DFT results

CH₃OH(ads) → CH₃O(ads) + H(ads) on MeCp-covered Rh(111) (1.9 MeCp/nm²), surface cell area 1.57 nm² by RPBE//rev-vdW-DF2 → activation barrier from the adsorbed reactant 0.89 eV, reverse activation barrier from the separately adsorbed products 0.69 eV
the reaction CH3CH2I* → CH2CH2I* + H* on Ru(0001) precovered with 2.9 tmm per nm², 1.02 nm² cell, tmm: trimethylenemethane by optB88-vdW//rev-vdW-DF2 (remark: the same calculation in rev-vdW-DF2 missed its lab check on clean surfaces' barriers; further bonds break past the saddle) → activation barrier from the adsorbed reactant 1.15 eV, energy of the transition state relative to the gas-phase reactant 0.68 eV
the reaction Mo(N(CH3)2)4* → Mo(CH3NCH2)(N(CH3)2)3* + H* on Mo(321) precovered with 10.8 H per nm², 1.67 nm² cell by RPBE//rev-vdW-DF2 (remark: the barrier may be too low, as DFT didn't follow the whole path; the reactant is unbound in this method, so this means little) → activation barrier from the adsorbed reactant 0.73 eV
reaction Ir(MeCp)(cod)* → Ir(cyclo[C(CH2)CHCHCHCH])(cod)* + H* on Ir(111) precovered with 3.7 NH per nm², 1.61 nm² cell, cod: 1,5-cyclooctadiene by r²SCAN+rVV10//rev-vdW-DF2 (remark: the same calculation in rev-vdW-DF2 missed its lab check on clean surfaces' barriers; the layer has a lower arrangement that the search missed; the search may have missed a lower arrangement of the layer) → activation barrier from the adsorbed reactant 1.11 eV
CH₃C(CH₃)NCCH₃* → CH₃C(CH₃)N* + CH₃C* on Al-terminated NiAl(100) by rev-vdW-DF2 (remark: this method missed its lab check; a structure isn't fully relaxed) → activation barrier from the adsorbed reactant 0.77 eV
the reaction AlH(N(CH3)2)* → Al(N(CH3)2)* + H* on Al/Ru-terminated RuAl(110) by RPBE//rev-vdW-DF2 (remark: the top lies below the separated reactants or products) → activation barrier from the adsorbed reactant 0.06 eV
the reaction tmm* → CH2C(CH)CH2* + H* on Hf/N-terminated HfN(100), tmm: trimethylenemethane by rev-vdW-DF2 (remark: this method missed its lab check) → activation barrier from the adsorbed reactant 1.57 eV
reaction Cu(hfac)2* → Cu(hfac)* + hfac* on Al/Cu-terminated η2-CuAl(001) (axes b < c < a), hfac: hexafluoroacetylacetonate by r²SCAN+rVV10//rev-vdW-DF2 (remark: the same calculation in rev-vdW-DF2 missed its lab check; it probably has a faster way to split; an earlier saddle may be higher) → activation barrier from the adsorbed reactant 0.53 eV, energy of the transition state relative to the gas-phase reactant -4.92 eV